DFT results

tetragonal Zn2TiO4, Zn-on-Ti antisite defect (ZnTi) | DD-RSH-CAM (remark: further charges may be stable) | (1+/1-) defect level above the top of the valence band: 1.59 eV | (1+/1-) defect level below the bottom of the conduction band: 4.03 eV | (1-/2-) defect level above the top of the valence band: 1.66 eV | (1-/2-) defect level below the bottom of the conduction band: 3.96 eV
InSiTe (space group No. 166), I at the Te position (ITe) | DD-RSH-CAM | (1+/0) defect level above the top of the valence band: 0.90 eV | (1+/0) defect level below the bottom of the conduction band: 0.02 eV
Ca2ThSi8O20 (space group No. 97), Er at the Ca position (ErCa) | r2SCAN with HSE06 band edges (remark: 4f levels left out) | (1+/0) defect level above the top of the valence band: 5.96 eV | (1+/0) defect level below the bottom of the conduction band: 0.84 eV
alpha-Al2O3, pair made of Ge at the Al position and an O vacancy (GeAl–VO) | hybrid DFT (HSE06) (remark: Ge_Al–v_O can rearrange into a lower defect) | (3+/1+) defect level above the top of the valence band: 2.33 eV | (3+/1+) defect level below the bottom of the conduction band: 5.78 eV | (1+/0) defect level above the top of the valence band: 5.70 eV | (1+/0) defect level below the bottom of the conduction band: 2.41 eV | (0/1-) defect level above the top of the valence band: 6.00 eV | (0/1-) defect level below the bottom of the conduction band: 2.11 eV